DFT results

formula  space group  system  method  remark  result  experiment
ordered FeCuIn0.5Al0.5  P-6m2  2.5 GPa  WC  -  D(EF) 1.005 states/eV per atom; spin polarisation near the Fermi level -64.94 %; max. atomic spin moment ms 2.219 μB  -
PtMn3  P63/mmc  +1.5% uniaxial strain parallel to [1-100]  revPBE  doubtful  D(EF) 0.476 states/eV per atom  -
Sn  Pm-3m  0.5 GPa  PW91  -  D(EF) 0.596 states/eV per atom  -
Cs2ZrF4Br2  P4/mmm  +1% uniaxial strain along [001]  LDA  doubtful  D(EF) 0.414 states/eV per atom  -
Cd4N  Pm-3m  -  PBEsol  -  D(EF) 0.472 states/eV per atom  -
RuTiBa2O6  Fm-3m  relaxed from Fm-3m  r2SCAN  -  D(EF) 0.227 states/eV per atom; spin polarisation near the Fermi level -100 %; max. atomic spin moment ms 1.143 μB  -
NbN  Fm-3m  -  r2SCAN  doubtful  D(EF) 0.412 states/eV per atom  -
Au2Na  Fd-3m  -1% biaxial strain parallel to (001)  PBE  -  D(EF) 0.238 states/eV per atom; strain energy per atom 1.126 meV per atom; average in-plane normal stress (+ tensile, − compressive) -0.913 GPa  -
Ta5Nb  P2/m  -  RPBE  -  D(EF) 1.248 states/eV per atom  -
ordered Zr0.5Ti0.5Se2  -  2D sheet, +1.6% equibiaxial in-plane strain  LDA  -  D(EF) 0.089 states/eV per atom; average in-plane stress (tensile positive) 1.295 N/m  -
Zr3TiSnAl3  Pm  -  PW91  doubtful  D(EF) 0.605 states/eV per atom  -
Al  P6/mmm  -  RPBE  -  D(EF) 0.443 states/eV per atom  -
Mn4N  Pm-3m  under biaxial strain of +2.4% in the (111) plane, other dimensions fixed  PBEsol  doubtful  D(EF) 1.138 states/eV per atom; spin polarisation near the Fermi level 60.41 %; max. atomic spin moment ms 3.199 μB; strain energy per atom 20.36 meV per atom; average in-plane normal stress (+ tensile, − compressive) 12.55 GPa  unstrained Mn4N (ε, Pm-3m): ordered moment = 3.53 μB (for Mn, 300 K, corner site Mn I (0,0,0), neutron diffraction)
Cd2YSi2  P-3m1  -  PBE  -  D(EF) 0.350 states/eV per atom  -
fcc Fe  Fm-3m  -  AM05  not the ground state  D(EF) 1.581 states/eV per atom; mean carrier speed at the Fermi energy 3.852 10⁵ m/s; max. atomic spin moment ms 0.000 μB  ordered moment = 0.7 μB (γ, for Fe, neutron diffraction)
Ti2Se3Te  P3m1  -  r²SCAN+rVV10  -  D(EF) 0.393 states/eV per atom  -
VBiSe4  P-6m2  -  r²SCAN+rVV10  -  D(EF) 0.446 states/eV per atom; spin polarisation near the Fermi level 25.86 %; max. atomic spin moment ms 1.250 μB  -
cubic NbSrO3  -  +2.4% biaxial strain parallel to (001)  PBE  doubtful: the k-mesh, or the interpolation on it, may be too coarse  D(EF) 0.265 states/eV per atom  -
Ni  P63/mmc  -  PBE  -  D(EF) 1.705 states/eV per atom; mean carrier speed at the Fermi energy 2.210 10⁵ m/s; spin polarisation near the Fermi level -80.36 %; max. atomic spin moment ms 0.669 μB  Ni (fcc, Fm-3m): ordered moment = 0.6 μB (for Ni, 0 K, neutron diffraction)
VLiSe2  R-3m  -  PBE  -  D(EF) 1.471 states/eV per atom; mean carrier speed at the Fermi energy 0.839 10⁵ m/s; spin polarisation near the Fermi level 100 %; max. atomic spin moment ms 1.815 μB  -
rock salt CdTe  Fm-3m  -  PBE  -  D(EF) 0.523 states/eV per atom; mean carrier speed at the Fermi energy 4.928 10⁵ m/s  -
NiSi2  Fm-3m  -  PBEsol  -  D(EF) 0.291 states/eV per atom; mean carrier speed at the Fermi energy 6.713 10⁵ m/s  -
La2NiZnS6  R-3  at 1 GPa  r2SCAN  -  D(EF) 0.340 states/eV per atom  -
VSSe  P-3m1  -  PBE  -  D(EF) 0.223 states/eV per atom; spin polarisation near the Fermi level -38.00 %; max. atomic spin moment ms 1.049 μB  -
PbVCO  P3m1  +2.25% shear strain between [1-100] and [0001]  PBE  -  D(EF) 0.183 states/eV per atom; mean carrier speed at the Fermi energy 5.581 10⁵ m/s; σ_shear 0.188 GPa  -
α-Ti  P63/mmc  -  PBE  -  D(EF) 0.946 states/eV per atom  -
TaNbC2  P-6m2  at 3 GPa  PBEsol  doubtful  D(EF) 0.397 states/eV per atom; mean carrier speed at the Fermi energy 4.445 10⁵ m/s  -
Pd  Fm-3m  -  PBEsol  -  D(EF) 2.438 states/eV per atom; mean carrier speed at the Fermi energy 2.641 10⁵ m/s; GH 58.88 GPa; E_VRH 161.7 GPa; elastic modulus C11 253.4 GPa; elastic modulus C12 192.7 GPa  shear modulus = 44.1 GPa (polycrystal, 293 K), Young's modulus = 115 GPa (fcc, 293 K, static), C11 = 222.13 GPa (single crystal, 293 K, ultrasonic), C12 = 177.1 GPa (single crystal, 293 K, ultrasonic)
CuZnTlSb2  Pmmm  -  r2SCAN  doubtful  D(EF) 0.471 states/eV per atom  -
infinite-layer CuCaO2  -  -  r2SCAN  -  D(EF) 0.171 states/eV per atom; mean carrier speed at the Fermi energy 6.858 10⁵ m/s  -
TiMo  Cmmm  at 12 GPa  rVV10  -  D(EF) 1.096 states/eV per atom; mean carrier speed at the Fermi energy 4.750 10⁵ m/s  -
Ni6CoMn  P4/mmm  -0.8% biaxial strain parallel to (001)  PBEsol  -  D(EF) 1.110 states/eV per atom; spin polarisation near the Fermi level -64.43 %; max. atomic spin moment ms 3.134 μB; strain energy per atom 1.520 meV per atom; average in-plane normal stress (+ tensile, − compressive) -2.467 GPa  -